crystal  case  method  remark  result
MgO:Be (rock salt, 8 Be_Mg in 16 f.u.)  monodomain at 0 K and constant strain, one unstressed quasi-random configuration, SG P1, pseudocubic lattice parameters a ≤ b ≤ c  r2SCAN+rVV10 with PBEsol's Born charges and ε∞  not checked against measurements; the rock-salt cell is probably only metastable; the rock-salt cell is far from its ideal form; r2SCAN+rVV10 misses the rise in permittivity seen in real (Be,Mg)O films  permittivity between fields of ±1 MV/cm (along a) 9.40; polarization induced by 1 MV/cm (along a, in the stiffer sense) 0.74 μC/cm²; energy density stored at 1 MV/cm (along a, in the stiffer sense) 0.37 J/cm³; polarization induced by 1 MV/cm (along a, in the softer sense) 0.75 μC/cm²; energy density stored at 1 MV/cm (along a, in the softer sense) 0.37 J/cm³
perovskite BaZrO3 with 2 Sc for Zr and 1 O vacancy in 8 formula units  lowest arrangement found, stress-free, space group Amm2, pseudocubic axes a ≤ b ≤ c, single domain at 0 K and fixed strain  LDA  not checked against measurements; functionals disagree on whether it's polar; the cell is polar, so this may be a frozen ferroelectric's response  permittivity between fields of ±1 MV/cm (along c) 45.7; polarization induced by 1 MV/cm (along c) 3.96 μC/cm²; energy density stored at 1 MV/cm (along c) 1.98 J/cm³